Simulation summary

## amorphous InGaZnO4 cooled from the melt at 3 K/ps, H atom (neighbours In at 1.77 Å (which has 4 O), In at 2.44 Å (5 O); nearest O at 2.47 and 2.50 Å) at an O vacancy holding one H (charge -1; as H on metal; the missing O was bonded to 1 In, 1 Ga and 2 Zn; nearest metals Ga at 1.7 Å, Zn at 1.9 Å, In at 2.4 Å, Zn at 2.5 Å and Ga at 3.5 Å)
r²SCAN results
remark: such values missed their lab check, which had only other elements; a learned potential made the glass; it may ionize in a larger cell; metals trap two of the electrons, and in HSE06 such forms are almost never as stable as charge +1
²H quadrupole coupling constant C_Q: 0.057 MHz
asymmetry parameter η of the electric field gradient tensor: 0.05

## a-InGaO (In:Ga = 3:1), H atom (of a hydroxyl; nearest O at 1.007 and 1.71 Å; its O has In at 2.18 Å (which has 5 O), In at 2.25 Å (5 O), In at 2.29 Å (6 O)) at interstitial H (charge +1; as a hydroxyl; nearest metals In at 2.5 Å, In at 2.7 Å, In at 2.7 Å, Ga at 2.8 Å and Ga at 2.9 Å)
LAK on r2SCAN geometries results
remark: such values missed their lab check, which had only other elements; a learned potential made the glass; includes a lasting rearrangement of the glass
²H quadrupole coupling constant C_Q: 0.178 MHz
asymmetry parameter η of the electric field gradient tensor: 0.03

## amorphous multicomponent oxide with In, Ga and Zn cations in a mole ratio of 2:3:1, H atom (neighbours Ga at 1.54 Å (which has 3 O); nearest O at 2.48 and 2.61 Å) at an O vacancy holding one H (charge -1; as H on metal; the missing O was bonded to 1 In and 2 Ga; nearest metals Ga at 1.8 Å, Ga at 1.8 Å, In at 2.1 Å, Ga at 3.6 Å and Ga at 3.6 Å)
LAK on r2SCAN geometries results
remark: such values missed their lab check, which had only other elements; a learned potential made the glass; it may ionize in a larger cell; metals trap two of the electrons, and in HSE06 such forms are almost never as stable as charge +1
²H quadrupole coupling constant C_Q: 0.084 MHz
asymmetry parameter η of the electric field gradient tensor: 0.12

## amorphous In-Ga-Zn oxide (In:Ga:Zn = 2:2:1), H atom (of a hydroxyl; nearest O at 0.976 and 2.04 Å; its O has Zn at 2.00 Å (which has 4 O), In at 2.18 Å (6 O)) at interstitial H (charge +1; as a hydroxyl; nearest metals Zn at 2.4 Å, Zn at 2.4 Å, In at 2.7 Å, In at 3.4 Å and Ga at 3.5 Å)
r²SCAN results
remark: such values missed their lab check, which had only other elements; a learned potential made the glass
²H quadrupole coupling constant C_Q: 0.265 MHz
asymmetry parameter η of the electric field gradient tensor: 0.07

## amorphous multicomponent oxide with In, Ga and Zn cations in a mole ratio of 1:1:2, H atom (neighbours Ga at 1.56 Å (which has 3 O), Zn at 2.06 Å (4 O); nearest O at 2.29 and 2.68 Å) at interstitial H (charge -1; as H on metal; nearest metals Ga at 1.6 Å, Zn at 2.1 Å, Ga at 2.6 Å, Zn at 2.7 Å and Ga at 3.1 Å)
HSE06 on r2SCAN geometries results
remark: such values missed their lab check, which had only other elements; a learned potential made the glass; usually not the lowest form at this charge
²H quadrupole coupling constant C_Q: 0.086 MHz
asymmetry parameter η of the electric field gradient tensor: 0.08

## amorphous multicomponent oxide with In, Ga and Zn cations in a mole ratio of 2:1:2, H atom (neighbours In at 1.86 Å (which has 5 O), In at 1.96 Å (5 O); nearest O at 2.63 and 2.71 Å) at interstitial H (charge -1; as H on metal; nearest metals In at 1.9 Å, In at 2.0 Å, Zn at 3.1 Å, Zn at 3.3 Å and Zn at 3.5 Å)
r²SCAN results
remark: such values missed their lab check, which had only other elements; a learned potential made the glass; usually not the lowest form at this charge; includes a lasting rearrangement of the glass
²H quadrupole coupling constant C_Q: 0.067 MHz
asymmetry parameter η of the electric field gradient tensor: 0.07

## amorphous multicomponent oxide with In, Ga and Zn cations in a mole ratio of 2:1:3, H atom (neighbours Ga at 1.82 Å (which has 4 O), In at 1.88 Å (5 O); nearest O at 2.37 and 2.42 Å; H at 1.58 Å) at an O vacancy holding two H (charge +2; as one H on metal and a hydroxyl; the missing O was bonded to 1 In and 3 Zn; nearest metals Zn at 1.7 Å, Zn at 2.2 Å, Zn at 2.2 Å, In at 2.5 Å and Zn at 3.0 Å)
HSE06 on r2SCAN geometries results
remark: such values missed their lab check, which had only other elements; a learned potential made the glass
²H quadrupole coupling constant C_Q: 0.068 MHz
asymmetry parameter η of the electric field gradient tensor: 0.28

## a-GaZnO (Ga:Zn = 1:2), H atom (neighbours Zn at 1.60 Å (which has 3 O), Zn at 1.76 Å (3 O); nearest O at 2.60 and 2.72 Å) at interstitial H (charge -1; as H on metal; nearest metals Zn at 1.6 Å, Zn at 1.8 Å, Zn at 2.8 Å, Zn at 3.2 Å and Ga at 3.3 Å)
HSE06 on r2SCAN geometries results
remark: such values missed their lab check, which had only other elements; a learned potential made the glass; usually not the lowest form at this charge; includes a lasting rearrangement of the glass
²H quadrupole coupling constant C_Q: 0.059 MHz
asymmetry parameter η of the electric field gradient tensor: 0.56

## amorphous multicomponent oxide with In, Ga and Zn cations in a mole ratio of 4:2:3, H atom (neighbours In at 2.00 Å (which has 4 O), In at 2.01 Å (5 O), In at 2.32 Å (4 O); nearest O at 2.64 and 2.70 Å) at interstitial H (charge -1; as H on metal; nearest metals In at 2.0 Å, In at 2.0 Å, In at 2.3 Å, Zn at 3.0 Å and Zn at 3.0 Å)
r²SCAN results
remark: such values missed their lab check, which had only other elements; a learned potential made the glass; usually not the lowest form at this charge; includes a lasting rearrangement of the glass
²H quadrupole coupling constant C_Q: 0.039 MHz
asymmetry parameter η of the electric field gradient tensor: 0.59

## amorphous In-Ga-Zn oxide (In:Ga:Zn = 4:1:1), H atom (of a hydroxyl; nearest O at 1.023 and 1.48 Å; its O has Zn at 2.04 Å (which has 4 O), In at 2.15 Å (6 O), In at 2.18 Å (6 O)) at interstitial H (charge -1; as a hydroxyl; nearest metals In at 2.4 Å, Zn at 2.6 Å, In at 2.8 Å, In at 2.8 Å and In at 3.1 Å)
HSE06 on r2SCAN geometries results
remark: such values missed their lab check, which had only other elements; a learned potential made the glass; metals trap two of the electrons, and in HSE06 such forms are almost never as stable as charge +1; includes a lasting rearrangement of the glass
²H quadrupole coupling constant C_Q: 0.151 MHz
asymmetry parameter η of the electric field gradient tensor: 0.05

## glassy In2O3, H atom (of a hydroxyl; nearest O at 0.996 and 1.78 Å; its O has In at 2.24 Å (which has 6 O), In at 2.26 Å (6 O), In at 2.27 Å (6 O)) at interstitial H (charge -1; as a hydroxyl; nearest metals In at 2.9 Å, In at 2.9 Å, In at 2.9 Å, In at 3.0 Å and In at 3.0 Å)
r²SCAN results
remark: such values missed their lab check, which had only other elements; a learned potential made the glass; it may ionize in a larger cell; metals trap two of the electrons, and in HSE06 such forms are almost never as stable as charge +1; includes a lasting rearrangement of the glass
²H quadrupole coupling constant C_Q: 0.206 MHz
asymmetry parameter η of the electric field gradient tensor: 0.01

## a-InZnO (In:Zn = 1:3), H atom (neighbours Zn at 1.66 Å (which has 3 O), Zn at 1.74 Å (4 O); nearest O at 2.53 and 2.70 Å) at interstitial H (charge -1; as H on metal; nearest metals Zn at 1.7 Å, Zn at 1.7 Å, Zn at 2.9 Å, In at 2.9 Å and Zn at 3.1 Å)
HSE06 on r2SCAN geometries results
remark: such values missed their lab check, which had only other elements; a learned potential made the glass; usually not the lowest form at this charge
²H quadrupole coupling constant C_Q: -0.041 MHz
asymmetry parameter η of the electric field gradient tensor: 0.85